DFT (r2SCAN) predicts that CsO3Cl (Pnma) (+3.6% biaxial strain in the (001) plane, other dimensions held) has an average electron effective mass of 2.16 mₑ.

RPBE+D3 gives Al4SbAs3 (P3m1) an average electron effective mass of 0.15 mₑ.

DFT-PBEsol gives ZrTiO4 (Pc) (remark: doubtful) an average electron effective mass of 1.86 mₑ.

optB88-vdW predicts that Na6NI3 (Fm-3m) has an average electron effective mass of 0.21 mₑ.

DFT-PBEsol gives BaSrTi2O6 (Pmm2) an average electron effective mass of 0.57 mₑ.

DFT-PBEsol predicts that Ag2PbHfS4 (C2/m) (remark: doubtful) has an average electron effective mass of 0.38 mₑ.

DFT (LDA) predicts that Sb2STe2 (R3m) (remark: doubtful) has an average electron effective mass of 0.13 mₑ.

DFT-PBE gives Cs2PdBr4 (P4/mmm) an average electron effective mass of 1.23 mₑ.

GLLB-SC predicts that PbCdF4 (P4/mmm) (-1.5% uniaxial strain along [110]) has an average electron effective mass of 0.59 mₑ.

DFT (LDA) predicts that Al3SbAs2 (P3m1) (-1.5% biaxial strain in the (0001) plane) has an average electron effective mass of 0.33 mₑ.

DFT (r2SCAN) gives Al3PAsSb (Imm2) (remark: doubtful) an average electron effective mass of 0.35 mₑ.

DFT-PBE predicts that ZrHfO4 (P21/m) (on the lattice of ZrTiO4) (remark: doubtful) has an average electron effective mass of 1.58 mₑ.

DFT (LDA) gives W3MoO12 (P4mm) (at 16 GPa) (remark: doubtful: the gap is so narrow that the bands may be inverted) an average electron effective mass of 0.21 mₑ.

PBEsol+D3(BJ) gives Li3Ag2F5 (Immm) (-0.8% biaxial strain in the (001) plane) an average electron effective mass of 0.87 mₑ.

DFT-PBEsol gives Li2PbWO6 (P4/m) (on the lattice of Li2GeWO6) an average electron effective mass of 0.30 mₑ.

r2SCAN+rVV10 gives Mg2ZrSiO6 (R3) (remark: doubtful) an average electron effective mass of 1.43 mₑ.